compound  space group  system  measured  method  remark  result
TaS₂ (tantalum(IV) sulfide)  -  sheet  -  LDA  -  WF 5.3 eV
tetragonal SrPbTi₂O₆  P4/mmm, No. 123  +1% (001) biaxial strain  -  GGA-PBEsol  -  electron effective mass m* 0.59 m_0
LaNi2Ge2  I4/mmm  +1% uniaxial strain along [001]  -  LDA  -  atomic volume 17 A^3/atom
rhombohedral Sr₂NCl (strontium nitride chloride)  R3̄m, No. 166  -1.5% (0001) biaxial strain  -  PET-MAD-S 1.6 (machine-learned potential)  -  lowest zone-centre optic mode frequency (negative when imaginary) 109.9 cm-1
TiW2NbSi4  Pmm2  -  -  GGA-PBE  -  crystal density 8.440 g/cm³; nearest-neighbor distance averaged over all atoms 2.583 Å; cell parameter a 3.017 Å; b-axis length 7.783 Å; cell parameter along the c axis 5.202 Å; average nearest-neighbor distance at the 12-coordinate Nb site 2.835 Å
A15 Mo3Si  Pm-3n  -  formation enthalpy -125.2 kJ/mol (single crystal, 298 K)  GGA-PBEsol  -  formation energy per atom -0.4 eV per atom
rhombohedral ordered Hf₀.₄Zr₀.₂Ti₀.₄O₂  R3m, No. 160  -  -  PET-OMat-S (machine-learned potential)  without LO-TO splitting  highest-frequency Γ mode without LO–TO splitting 615 cm-1
rhombohedral GaAlO₃  R3c, No. 161  -  -  GGA-PBE  -  electron effective mass m* 0.32 m_0